First-principles data

Formula  Symmetry  System  Method  Remark  Result  experiment
rhombohedral Al7P5As2  R3m  -  SCAN+rVV10  doubtful: it includes the strain energy of another functional's geometry  energy of formation -0.7 eV/atom  -
orthorhombic Al2Cu2Pt3Ag  Fmmm  -  HSE06 hybrid DFT  -  density of states within about 0.4 eV of the Fermi level 0.210 states/eV per atom; shear modulus (Hill average) 72.49 GPa; Young's modulus (Hill average) 192.1 GPa; highest zone-centre vibration of the computed cell 278.2 cm⁻¹; Poisson's ratio (Hill average) 0.325; longitudinal speed of sound in a polycrystal 4.658 km/s  -
rhombohedral PdSrF6  R-3  -  HSE06 hybrid DFT  -  computed smallest direct gap 4.569 eV  -
monoclinic VOCl2Br  C2/m  -  rVV10  -  volume 21 Å³/atom  -
hexagonal Al5Zr4B3  P-6m2  -  TM  -  energy of formation -0.4 eV/atom  -
rhombohedral AlInSc2N4  R-3m  -  DFT (PBEsol)  -  mean electron mass 0.52 m_e  -
orthorhombic HfSr2O4  Pbam  -  r2SCAN meta-GGA  -  lowest optical phonon at the zone centre (negative if imaginary) 59.55 cm⁻¹; mean electronic relative permittivity 3.721; long-wavelength refractive index (mean over directions) 1.929  -
brookite TiO2  -  sheared by +4.5% between the [100] and [001] axes  HSE06 hybrid DFT  -  mean distance to the nearest neighbour 1.872 Å; shortest distance from Ti to its first shell of neighbours 1.838 Å; longest distance from Ti to its first shell of neighbours 2.086 Å  -
monoclinic BiCuMgK3O6  C2  -  HSE06 hybrid DFT  -  energy of formation -1.4 eV/atom  -
tetragonal ordered GaSb0.625As0.375  I-4m2  -  r2SCAN meta-GGA  -  volume 26 Å³/atom  -
kesterite ZnAg2GeS4  -  -  DFT-LDA  -  computed smallest direct gap 0.799 eV  ZnAg2GeS4 (tetragonal, I-42m): band gap = 2.5 eV
tetragonal CdNaSb  P4/nmm  -  DFT-LDA  doubtful: the gap is so narrow that the bands may be crossed or inverted  computed band gap 0.1 eV  -
VFeCoGe  F-43m  -  r2SCAN meta-GGA  -  volume 12 Å³/atom  -
wurtzite AlN  -  sheared by +3.38% between the [0001] and [11-20] axes  DFT-LDA  -  computed smallest direct gap 4.218 eV  unstrained AlN (P63mc): band gap = 6.02 eV
rocksalt InSe  -  under uniaxial strain of +3% in the [001] direction, other dimensions fixed  HSE06 hybrid DFT  -  lowest optical phonon at the zone centre (negative if imaginary) 39.39 cm⁻¹  -
tetragonal Sc2Te  P4/nmm  -  DFT-LDA  doubtful: it includes the strain energy of another functional's geometry  energy of formation -0.7 eV/atom  -
tetragonal Ag2RbCsSe2  P4mm  at the lattice parameters of CsRbNa2Se2  DD-RSH-CAM  -  computed smallest direct gap 2.090 eV  -
hexagonal ZnCsP  P-6m2  -  DFT (PBEsol)  doubtful  static permittivity 13  -
orthorhombic B5N3PAs  Imm2  at 4 gigapascals  DFT (PBEsol)  -  volume 8 Å³/atom  -
monoclinic RhTa  P21/m  -  DFT (PBEsol)  -  shortest distance from Rh to another atom 2.613 Å  -
hexagonal BiTiS2  P-6m2  -  DFT (PBEsol)  -  density of states within about 0.2 eV of the Fermi level 0.657 states/eV per atom; mean Fermi velocity 4.369 10⁵ m/s; spin polarisation near the Fermi level -3.73 %; largest spin moment on one atom 0.247 μB  -
monoclinic ordered Zn0.5Cd0.5Sb2  Pc  -  HSE06 hybrid DFT  -  density 5.463 g/cm³; mean distance to the nearest neighbour 2.710 Å; lattice constant a 6.082 Å; lattice constant b 6.087 Å; lattice constant c 10.92 Å; β of the conventional cell 90.64 °  -
trigonal ScLi2NaP2  P-3m1  -  DFT (PBEsol)  -  energy of formation -0.9 eV/atom  -
tetragonal Al2AgZr  P4/mmm  -  RPA@r²SCAN  -  energy of formation -0.4 eV/atom  -